First-principles data

Compound & Space group & System & Method & Volume [Å³/atom] \\
\hline
WV & Pm$\bar{3}$m & 1/1 superlattice & r2SCAN+SOC & 14.4 \\
MgCdPb2Sb4 & I-4 & - & SevenNet-l3i5 (machine-learned potential) & 38.6 \\